r2SCAN with spin–orbit coupling gives As1 Au2 K4 Sb1 (#38) a valence spin splitting of 0.00 meV, a conduction spin splitting of 6 meV and a conduction spin splitting coefficient α of 0.38 eV Å. r2SCAN+rVV10 gives Ca1 Na1 Sb1 (#189) an electron density of states mass of 0.61 m_e, an effective density of conduction states at 300 K of 1.2e+19 per cm³, a distance to the next conduction band of 0.00 eV, a hole mass of 0.54 m_e, a hole density of states mass of 0.83 m_e and an effective density of valence states at 300 K of 1.9e+19 per cm³. r2SCAN+rVV10 gives 3R-MoSeS a distance to the next valence band of 1.84 eV. r2SCAN gives C3 F1 La2 Na1 O9 (#187) a mean electron effective mass of 4.80 electron masses. r2SCAN gives Al1 Au3 La2 (#69) a states at Fermi level with spin-orbit coupling of 0.70 per eV per atom. r2SCAN predicts that Cs1 F7 Xe1 (#198) has a shear modulus of 7.1 GPa, a Young's modulus of 18.5 GPa, a Poisson ratio of 0.31, a density of 4.26 g/cm³, a hydrostatic bulk modulus of 16.1 GPa and a universal anisotropy index of 0.00. r2SCAN gives MgFe6P4 (P-6m2) a field gradient Vzz (Mg) of 0.28 ×10²¹ V/m², a field gradient's asymmetry (Mg) of 0.05, a quadrupole coupling size (Mg) of 1.36 MHz and a highest NQR line (Mg) of 0.407 MHz. r2SCAN+U gives Cu1 F8 Hg2 Tl1 (#2) a net magnetic moment of 0.00 μB per atom. r2SCAN+U predicts that Al1 Cr2 O6 V1 (#146) has a mean Bader charge (Al) of 2.59 e, a mean Bader charge (Cr) of 1.86 e, a mean Bader charge (V) of 1.95 e and a mean Bader charge (O) of -1.38 e. r2SCAN gives Sc8C2N3 (C2/m) an elastic constant (C44) of 71.8 GPa, an elastic constant (C55) of 74.1 GPa, an elastic constant (C66) of 103 GPa, an elastic constant (C15) of 10.1 GPa, an elastic constant (C25) of -9.7 GPa and an elastic constant (C35) of -2.2 GPa. r2SCAN+rVV10 shifted to the HSE06 gap gives Br4 Gd1 Na1 (#2) a refractive index at long wavelengths of 1.85, an electronic permittivity of 3.44, a refractive index at 589 nm of 1.89, a birefringence at long wavelengths of 0.033, a birefringence at 589 nm of 0.037 and a Abbe number of 33. r2SCAN predicts that Ba2 In1 Mg1 (#225) has a reflectance (450 nm) of 65 %, a reflectance (550 nm) of 64 %, a reflectance (633 nm) of 62 % and a reflectance (650 nm) of 60 %. r2SCAN+U predicts that ZnNiSi2O6 (C2/c) has a mean electron effective mass of 0.51 electron masses. r2SCAN gives Y2IrAgAl4 (Amm2) (remark: metallic, and in good metals electrons carry most of the heat) a bulk over shear modulus of 1.67, a longitudinal sound speed of 5.21 km/s, a transverse sound speed of 3.01 km/s, a mean sound speed of 3.34 km/s, a Debye temperature of 371 K and a minimum lattice thermal conductivity of 0.87 W/(m K). r2SCAN+rVV10 gives C₁₂H₁₅NO₈S (#4) an electrons per atom (filled shells, C 2p) of 2.6, a band centre from the valence band top (filled shells, C 2p) of -5.03 eV, an electrons per atom (filled shells, H 1s) of 0.7, a band centre from the valence band top (filled shells, H 1s) of -4.89 eV, an electrons per atom (filled shells, O 2p) of 4.5 and a band centre from the valence band top (filled shells, O 2p) of -3.44 eV. r2SCAN+rVV10 gives P1 Rh1 Sr2 (#160) a permittivity at 633 nm (ε1) of -1.2 and a permittivity at 633 nm (ε2) of 5.2.